Calculated properties

anatase TiO₂ in I4₁/amd, Al–Y defect pair (Al_Ti–Y_Ti), in its lowest form at each charge by DD-r²SCAN (remark: not checked against measurements) -> lowest principal elastic dipole moment at charge 0 (positive sign: defect expands the lattice) 11.5 eV, middle principal value of the elastic dipole tensor P_ij at q = 0 (positive = expands the crystal) 18.7 eV, maximum eigenvalue of the elastic dipole tensor P_ij for q = 0 (positive = expansive) 21.1 eV
HfSiO4 in I41/amd, interstitial vanadium (V, which isn't a vacancy), in the lowest form on its migration path by HSE06 hybrid DFT (remark: the supercell may bias an open shell's anisotropy; not checked against measurements) -> lowest principal value of the elastic dipole tensor for q = +2, E_F = E_VBM (positive = expansive) 8.5 eV, intermediate principal value of the force dipole tensor (elastic dipole, positive for dilation of the crystal) in the +2 charge state, E_F at the valence band top 11.0 eV, largest principal value of the elastic dipole tensor in charge state +2 with the Fermi level at the VBM (positive for lattice expansion) 21.1 eV
c-Si, B–Se defect pair (B_Si–Se_Si), in its lowest form at each charge by r2SCAN meta-GGA -> lowest principal value of the elastic dipole tensor for q = +1, E_F = E_VBM (positive = expansive) -7.3 eV, intermediate principal value of the force dipole tensor (elastic dipole, positive for dilation of the crystal) in the +1 charge state, E_F at the valence band top -7.3 eV, largest principal value of the elastic dipole tensor in charge state +1 with the Fermi level at the VBM (positive for lattice expansion) -3.4 eV
alpha-quartz GeO₂, interstitial Ru, in the lowest form on its migration path by r2SCAN meta-GGA (remark: the supercell may bias an open shell's anisotropy; not checked against measurements) -> lowest principal value of the elastic dipole tensor for q = +1, E_F = E_VBM (positive = expansive) -0.9 eV, intermediate principal value of the force dipole tensor (elastic dipole, positive for dilation of the crystal) in the +1 charge state, E_F at the valence band top 2.9 eV, largest principal value of the elastic dipole tensor in charge state +1 with the Fermi level at the VBM (positive for lattice expansion) 7.3 eV
wurtzite GaN in P63mc, Sc on Ga's site next to a vacancy of N, in its lowest form at each charge by HSE06 hybrid DFT (remark: not checked against measurements) -> lowest principal value of the elastic dipole tensor for q = +1, E_F = E_VBM (positive = expansive) -0.6 eV, intermediate principal value of the force dipole tensor (elastic dipole, positive for dilation of the crystal) in the +1 charge state, E_F at the valence band top 4.3 eV, largest principal value of the elastic dipole tensor in charge state +1 with the Fermi level at the VBM (positive for lattice expansion) 7.9 eV
beta-Ga₂O₃ in C2/m, Cl–Fe defect pair (Cl_O–Fe_Ga), in its lowest form at each charge by DD-r²SCAN (remark: the supercell may bias an open shell's anisotropy; not checked against measurements) -> lowest principal elastic dipole moment at charge 0 (positive sign: defect expands the lattice) 14.5 eV, middle principal value of the elastic dipole tensor P_ij at q = 0 (positive = expands the crystal) 17.3 eV, maximum eigenvalue of the elastic dipole tensor P_ij for q = 0 (positive = expansive) 20.2 eV
body-centered cubic Nb, Au–vacancy pair (Au_Nb–V_Nb), in the lowest form on its migration path by DFT (PBEsol) (remark: this method missed its lab check) -> lowest principal elastic dipole moment (positive sign: defect expands the lattice) -11.1 eV, intermediate principal elastic dipole component (sign convention: positive = expansive) -11.1 eV, elastic dipole tensor, max. principal value (> 0 for expansion) -8.6 eV
wurtzite AlN, B–Hf defect pair (B_Al–Hf_Al), in its lowest form at each charge by HSE06 hybrid DFT (remark: not checked against measurements) -> lowest principal elastic dipole moment at charge 0 (positive sign: defect expands the lattice) -7.5 eV, middle principal value of the elastic dipole tensor P_ij at q = 0 (positive = expands the crystal) -1.1 eV, maximum eigenvalue of the elastic dipole tensor P_ij for q = 0 (positive = expansive) 3.1 eV